Simulation summary

With PBEsol, we obtain for Sc2GaAlN4 (No. 99) an elastic constant C33 of 403.8 GPa, an elastic constant C44 of 181.2 GPa, a Poisson's ratio (Hill average) of 0.212, a longitudinal speed of sound in a polycrystal of 9.244 km/s, a transverse speed of sound in a polycrystal of 5.589 km/s and an elastic Debye temperature of 850.4 K.